v2-sregTM predicts that the (001) facet of ScHfZr2 (Pnma) (12.8 Å film) has a work function of 3.3 eV.
r2SCAN+D3(BJ)-ATM gives the (101) facet of Sc3Ir2Sn (P4/mmm) (9.0 Å film) a work function of 3.5 eV.
r2SCAN predicts that the (010) surface of Sc3Rh (Pnma) (8.4 Å film) has a work function of 3.0 eV.
MS-PBEl gives a (001) film of ZrTiSi (about 7 Å thick (on the ordered crystal's own axes), with Hf for the outermost Zr) a work function of 3.2 eV.
PBEsol predicts that the (001) facet of Au12Ge (Im-3) (3.8 Å film) has a work function of 5.4 eV.
r2SCAN+rVV10 predicts that the (111) facet of Ni6In2N (Fm-3m) (17.3 Å film) has a work function of 4.9 eV.
PBEsol predicts that the (010) facet of Rb2TiF5 (Immm) (15.8 Å film) has a work function of 3.0 eV.
PBEsol gives the (010) facet of Ta3Mo2Rh (Cmmm) (13.4 Å film) a work function of 4.8 eV.
r2SCAN predicts that the (001) facet of LaZrCu (Cmcm) (12.3 Å film) has a work function of 3.4 eV.
HISS predicts that a (110) film of TiCoNiCu (about 8 Å thick, with Mo for the outermost Cu) has a work function of 4.3 eV.
PBEsol gives the (10-11) facet of Pt2Ag (P-3m1) (13.6 Å film) a work function of 5.3 eV.
HISS predicts that the (11-20) facet of Sc4GaGeC2 (P-6m2) (4.9 Å film) (remark: doubtful) has a work function of 3.3 eV.
LDA gives the (110) facet of Heusler Ni2CuSb (10.4 Å film) a work function of 4.9 eV.
BEEF-vdW gives the (001) facet of oP10-CrB4 (5.7 Å film) a work function of 4.9 eV.
r2SCAN predicts that the (10-10) facet of Mg4Pd2Ag3 (P-3m1) (11.7 Å film) has a work function of 3.9 eV.
HSE06 gives the (10-10) facet of Hf3RhPd2Al3 (P-62m) (6.2 Å film) a work function of 3.7 eV.